First-principles data

formula & space group & system & functional & lattice thermal conductivity along c at 80 K by the Boltzmann equation in r2SCAN [W/(m K)] \\
\hline
Na$_{3}$VOS$_{3}$ & Pnma, no. 62 & temperature: 80 & r2SCAN+rVV10 & 4.77 \\